DFT results

[r²SCAN] Y3AlO (Cmcm) (remark: metallic, and in good metals electrons carry most of the heat): bulk over shear modulus = 1.47, longitudinal sound speed = 5.69 km/s, transverse sound speed = 3.40 km/s, mean sound speed = 3.76 km/s, Debye temperature = 402 K, minimum lattice thermal conductivity = 0.90 W/(m K)
[r²SCAN] TiV2Ru3 (P4/mmm): density = 9.13 g/cm³